Calculated properties

N12 run on cubic Mn2RhGa (F-43m), neutral antisite Ga on the Mn sublattice (next to 4 Mn and 4 Rh), 32-atom host supercell (remark: not the ground state) finished: DOS near EF (about ±0.4 eV) = 1.251 states/eV per atom, spin polarization near the Fermi level = -12.78 %, M_tot per cell = 44.62 μB, largest local magnetic moment (spin contribution) = 2.887 μB
HSE06 run on hexagonal CaMg14Zr (P-6m2) finished: DOS near EF (about ±0.4 eV) = 0.448 states/eV per atom
HSE06 run on rhombohedral Sc2GeSe (R-3m), (10-10)-oriented surface, d_slab = 6.6 Å finished: DOS near EF (about ±0.2 eV) = 0.442 states/eV per atom
LDA run on orthorhombic In5Al2N2P5 (Imm2), neutral missing Al atom (next to 4 P), 28-atom host supercell (remark: doubtful) finished: M_tot per cell = 0.262 μB, largest local magnetic moment (spin contribution) = 0.073 μB
r²SCAN run on tetragonal Pd8Ag (I4/mmm) finished: lattice parameter a = 8.338 angstrom, unit-cell parameter c = 3.940 angstrom, density = 11.63 g/cc, mean nearest-neighbor separation = 2.771 angstrom, minimum interatomic distance = 2.767 angstrom
r²SCAN run on tetragonal Ti3Pt5 (P4/mmm) finished: formation energy = -0.98 eV per atom
r2SCAN+rVV10 run on FePd6Zn5 (C2/m), (100) surface, 19.6 Å film finished: E_vac − EF = 4.83 eV
r²SCAN run on monoclinic BaTa2S6 (C2/m) finished: reciprocal of the direction-averaged inverse hole effective mass = 0.598 m0
rVV10 run on cubic copper selenophosphate (Cu3PSe4) (P-43m), I substitutional on Se, 1 out of 16 finished: DOS near EF (about ±0.4 eV) = 0.403 states/eV per atom
r²SCAN run on cubic ZrRuCoGa (F-43m), neutral antisite Zr on the Ga sublattice, 32-atom cell, chemical potentials of the pure elements finished: ΔEf = 0.87 eV
PBEsol run on trigonal HfZr2Co3 (P-3m1), (10-10)-oriented surface, d_slab = 3.8 Å finished: E_vac − EF = 3.43 eV
PBEsol run on tetragonal MgZr2Pt (P4mm), (110)-oriented surface, d_slab = 9.4 Å finished: calculated bandgap energy = 0.00 eV
SevenNet-0+D3(BJ) (machine-learned potential) run on monoclinic Li4Sr3Ge2N6 (C2/m), P substitutional on N (5-fold site), 1 out of 18 finished: substitutional energy = 0.71 eV
r²SCAN run on tetragonal YHfNi (P4/nmm), neutral Y interstitial, 24-atom cell, chemical potentials of the pure elements finished: ΔEf = 2.28 eV
PBEsol run on tetragonal MgLa3Al2 (P4/mmm), (110)-oriented surface, d_slab = 10.6 Å finished: E_vac − EF = 2.90 eV
r²SCAN run on hexagonal SrAs2O6 (P63/mcm), (10-11)-oriented surface, d_slab = 5.9 Å finished: valence band maximum below the vacuum level = 7.38 eV